Calculated properties

Within r2SCAN+U, monoclinic V12Ni17O48 (C2/m) is found to have a volume per atom of 10.8 A^3/atom.
Within DFT-r2SCAN, monoclinic Hf2N2Te (P21/m) is found to have a magnetic moment per atom of 0.00 μ_B/atom.
monoclinic SnAlLiSiN4 (P21/c) was studied in DFT-r2SCAN, where its elastic shear modulus equals 94 GPa and its Young's modulus equals 236 GPa.
Within DD-r2SCANH with spin-orbit coupling, triclinic Li6Zn6SbO24As5 (P1) is found to have a DD-r2SCANH minimum direct gap minus fundamental gap of 0.00 eV.
Within DFT-r2SCAN, rhombohedral Mo6CdS8 (R-3) is found to have an incompressibility of 70 GPa.
the (2-1-16) rhombohedral GaAlB2O6 surface (R-3) was studied in DFT-r2SCAN, where its specific surface energy equals 1.31 J/m2.
Within DFT-HSE06, orthorhombic AlCdSbTe (Pmn21) is found to have a calculated direct gap Eg^dir of 1.84 eV and a calculated band gap including spin-orbit coupling of 1.61 eV.
monoclinic Ta2Zn2O7 (C2/m) was studied in r2SCAN+rVV10, where its density equals 6.88 g cm⁻³, its decomposition energy (negative if stable) equals 124 meV per atom and its cohesive energy equals 6.14 eV per atom.
the (110) triclinic Sr10O17As4 surface (P1) was studied in DFT-r2SCAN (remark: may be polar), where its specific surface energy equals 0.75 J/m2.
Within r2SCAN+rVV10, orthorhombic InNb8Na (Pmma) is found to have a volume per atom of 19.4 A^3/atom.
Within DFT-PBEsol, tetragonal Ni4Co2Ac3B6C3 (I4/mmm) is found to have an incompressibility of 174 GPa.
rhombohedral HfTi2HgC2Bi (R3m) was studied in DFT-r2SCAN, where its formation energy per atom equals -0.68 eV per atom.
Within r2SCAN+rVV10, tetragonal MgCl2 (P-4m2) is found to have a calculated direct gap Eg^dir of 5.67 eV. Experimentally, MgCl2 (R-3m) has a band gap of 9.2 eV.
orthorhombic Al2SiCN2 (Cmc21) was studied in the study of doping limits (r2SCAN, against HSE06's band edges), where its Fermi-level limit for hole doping, measured upward from the top of the valence band equals 0.69 eV, its depth of the n-type pinning level below the bottom of the conduction band equals 0.80 eV and its larger of the n-type and p-type doping limits equals 0.80 eV.
hexagonal Mn5Si3B (P63/mcm) was studied in DFT-r2SCAN, where its formation energy per atom equals -0.35 eV per atom.
tetragonal GaInNa2Ge4N8 (P-4) was studied in r2SCAN+rVV10, where its formation energy per atom equals -0.31 eV per atom.
Within a learned potential, on slabs that it relaxed and DFT didn't, tetragonal Fe5Sb4 (I4/m) is found to have an area-weighted surface energy of the Wulff shape (MLIP-relaxed slabs, no DFT relaxation) of 0.88 J/m2, a percentage area of the dominant form in the equilibrium habit, from slabs optimised with a machine-learned interatomic potential and not DFT of 55 %, a Wulff shape flatness (MLIP-relaxed slabs, no DFT relaxation) of 1, an elongation of the Wulff construction from slabs optimized with a machine learning interatomic potential but not with DFT of 1.79 and a sphericity Ψ of the Wulff construction from slabs optimized with a machine-learned interatomic potential and not with DFT of 0.89.
Within DFT-r2SCAN, tetragonal Hf5Sc18SrN24 (I4/mmm) is found to have a magnetic moment per atom of 0.00 μ_B/atom.
Tl2Nb4O11 (P21/m) was studied in DFT-r2SCAN, where its incompressibility equals 41 GPa.
monoclinic GaPdF7 (C2/c) was studied in r2SCAN+rVV10, where its magnetic moment per atom equals 0.00 μ_B/atom.
the (201) tetragonal Nb2Ga2Sr3BaO12 surface (P42/mcm) was studied in DFT-r2SCAN, where its specific surface energy equals 1.35 J/m2.
rhombohedral Sn15AcLaBa15O48 (R3m) was studied in B3LYP, where its formation energy per atom equals -2.34 eV per atom.
orthorhombic La4As2Se3 (Immm) was studied in DFT-r2SCAN, where its magnetic moment per atom equals 0.00 μ_B/atom.
the (010) orthorhombic InBa4O surface (Cmcm) was studied in r2SCAN+rVV10, where its specific surface energy equals 0.40 J/m2.
tetragonal AlPd5Te (P4/mmm) was studied in DFT-r2SCAN, where its incompressibility equals 142 GPa.
Within r2SCAN+rVV10, monoclinic CuRh4MnBa4 (P2/m) is found to have a formation energy per atom of -0.18 eV per atom.
Within DFT-r2SCAN, trigonal Al6Hf2Na2C7 (P-3m1) is found to have a volume per atom of 13.4 A^3/atom.
Within the study of doping limits (r2SCAN+rVV10, against HSE06's band edges), Hg3Zr2Ti3Br10 (Cm) is found to have a Fermi-level limit for hole doping, measured upward from the top of the valence band of -0.57 eV.
tetragonal Os3GdNaSi3 (P4/nmm) was studied in BEEF-vdW, with faces that a learned potential relaxed and DFT didn't, where its 5 nm particle formation energy from slabs optimized with a machine learning potential rather than DFT equals -0.276 eV per atom.
Within DFT-r2SCAN, orthorhombic Os2W12Nb2Ta2Hf (Cmmm) is found to have an elastic shear modulus of 136 GPa and a Young's modulus of 351 GPa.
Within DFT-r2SCAN, a neutral Ag vacancy (V_Ag) in monoclinic HgAgK3Sb2 (Pc) is found to have a total magnetic moment change ΔM upon vacancy formation of 1 Bohr magnetons.
hexagonal RbF (P63/mmc) (without spin polarization) was studied in DFT-r2SCAN, where its calculated direct gap Eg^dir equals 6.15 eV. Experimentally, RbF (NaCl structure, Fm-3m) has a band gap of 10.3 eV.